Simulation summary

Calculations on a free-standing (101) film of 6 cation layers cut from anatase (I41/amd) TiO2 (2×1 cell, bare, doped with 1 Al for Ti and 1 interstitial H per 39 Å² cell, dopants in the outermost cation layer) with one-shot HSE06 on r²SCAN+rVV10 orbitals and geometries (remark: not checked against measurements) yield a solution energy (taking up corundum and H2O and giving off rutile TiO2) of -0.173 eV per Al. With HSE06 hybrid DFT, we obtain for N on O's site next to interstitial Na in alpha-quartz SiO2 (P3221) (in its lowest form at each charge) (remark: not checked against measurements) a relaxation volume in charge state 0 of 22.4 Å3, a rate of change of formation energy with (001) in-plane biaxial tensile strain at charge 0 of -109 meV/%, a lowest slope of formation energy vs. tensile strain among defect orientations, uniaxial stress along [100], charge 0 of -81 meV/% and a dE_f/dε for uniaxial stress ∥ [100] (ε > 0 in tension, q = 0, max. over orientations) of -17 meV/%. Calculations on an O atom (neighbours Ga at 1.89 Å (which has 5 O), Ga at 1.91 Å (5 O), Zn at 2.09 Å (4 O), Zn at 2.32 Å (5 O); 3.71 Å from the defect) at an O vacancy (charge +2; the missing O was bonded to 1 Ga and 3 Zn; nearest metals Ga at 2.1 Å, Zn at 2.7 Å, Zn at 2.8 Å, Zn at 2.9 Å and Ga at 3.2 Å) in non-crystalline Ga-Zn oxide of metal composition Ga:Zn = 1:1 (broadening = 1 eV, energy calibrated to expt. ZnO peak) with LAK with a full core hole on r²SCAN geometries (remark: not checked against measurements; a learned potential made the glass; includes a lasting rearrangement of the glass) yield an O K-edge XAS peak cross-section (1st of 2 peaks) of 1.24 Mb and an O K-edge absorption cross section at the 2nd of 2 peaks of 0.64 Mb. Calculations on an O atom (bonded to 5 Zn; 2.42 Å from the defect) at an O vacancy holding one H (charge +1; as H on metal; the missing O was bonded to 4 Zn; nearest metals Zn at 1.9 Å, Zn at 2.0 Å, Zn at 2.0 Å, Zn at 2.4 Å and Zn at 3.1 Å) in non-crystalline Ga-Zn oxide of metal composition Ga:Zn = 1:5 with r2SCAN meta-GGA (remark: not checked against measurements; a learned potential made the glass; without the cell's charged background, about 0.2 eV higher per unit of positive charge; with the core hole its sign may differ) yield an O 1s binding energy shift without final-state effects, relative to the O average in the defect-free film of -0.04 eV and an O 1s binding energy shift in the initial-state approximation, relative to the same atom without the defect of 0.24 eV.